First-principles data

At the AM05 level, V5S8 (vanadium sulfide) (space group #12) (remark: doubtful: it includes the strain energy of another functional's geometry) shows a formation enthalpy of -0.96 eV per atom.
According to r2SCAN, As3BiF4Sr4Zn4 (space group #107) has a formation enthalpy of -2.04 eV per atom.
According to PBEsol, InS2SeY4 (space group #119) has a formation enthalpy of -1.62 eV per atom.
At the TM level, Ag2Zn3Ga2 intermetallic (space group #12) (remark: doubtful: it includes the strain energy of another functional's geometry) shows a formation enthalpy of 0.01 eV per atom.
At the r2SCAN level, La5NS4 (space group R-3m) shows a formation enthalpy of -2.26 eV per atom.
At the optB88-vdW level, pseudowollastonite-type O3SiSr (remark: doubtful: it includes the strain energy of another functional's geometry) shows a formation enthalpy of -3.28 eV per atom. As measured, O3SiSr (C2/c) has a formation enthalpy of -1601 kJ/mol (298 K).
At the N12 level, Al2As2GaInSb2 (space group #8) shows a formation enthalpy of -0.12 eV per atom.
According to LDA, a 2D slab of SbSe2 (space group #166) (1-layer-thick film) has a formation enthalpy of -0.05 eV per atom.
At the r2SCAN+D3(BJ)-ATM level, ScHfAg intermetallic (space group #62) shows a formation enthalpy of -0.09 eV per atom.
According to MACE-MPA-0 (machine-learned potential), Ti4TaNb3Ru8 (space group R-3m) has a formation enthalpy of -0.50 eV per atom.
At the HSE06 level, As2CaGa2O7 (space group #155) shows a formation enthalpy of -1.89 eV per atom.
According to MS2, Br2O4PbSn2Te (space group #38) (remark: doubtful: it includes the strain energy of another functional's geometry) has a formation enthalpy of -1.21 eV per atom.